Simulation summary

Compound, Space group, System, Method, Computed minimum direct energy gap [eV]
Al2 As1 P1, "R3m, no. 160", ε_biax = +3% in the (0001) plane, LDA, 1.633